* LiBS2 (R3m): GW (G₀W₀@PBE) calculated band gap 2.20 eV
* ZnSiO3 (Ibam), +2% biaxial strain in the (100) plane, other dimensions held: PBE0@PBE calculated band gap 6.01 eV